| Formula | System | Functional | Remark | ¹⁷O quadrupolar coupling constant C_Q [MHz] | Electric field gradient asymmetry parameter |
|---|---|---|---|---|---|
| low-density amorphous InGaZnO4 (4.75 g/cm³) | O atom (bonded to 2 Ga and 1 Zn; 2.74 Å from the defect) at an O vacancy (charge 0; the missing O was bonded to 1 In, 1 Ga and 1 Zn; nearest metals In at 1.5 Å, Zn at 1.7 Å, Ga at 2.7 Å, Zn at 2.9 Å and Zn at 3.5 Å) | r2SCAN | such values missed their lab check; a learned potential made the glass; includes a lasting rearrangement of the glass | 5.66 | 0.48 |